First-principles data

PBEsol on rescaled r²SCAN geometries predicts that an isolated [100] nanowire with a diameter of 0.78 nm, made of orthorhombic Si$_2$Ti (space group No. 63) (wire stoichiometry Ti$_4$Si$_8$, 12 atoms in the 1D unit cell, temperature 300 K, axial current flow) (remark: not checked against measurements) has a ballistic quantum conductance at ΔE$_F$ = -0.2 eV of 2.42 G₀, a ballistic quantum conductance at ΔE$_F$ = -0.1 eV of 2.98 G₀, a ballistic quantum conductance at ΔE$_F$ = +0.1 eV of 2.62 G₀ and a ballistic quantum conductance at ΔE$_F$ = +0.2 eV of 3.23 G₀.
RPBE on rescaled r²SCAN geometries gives a free-standing 0.46 nm diameter [2-1-10] nanowire of Ni2Al3 (space group P-3m1) (5 atoms per repeat, as Al3Ni2, 300 K, current along the wire) (remark: not checked against measurements) a ballistic Landauer conductance of 3.00 G₀, a ballistic conductance per unit area of 1.33 ×10¹⁵ S/m², a ballistic conductance per unit area normalised by its bulk value of 2.31 and a (σ/τ)/(σ/τ)_bulk at equal constant τ of 2.64.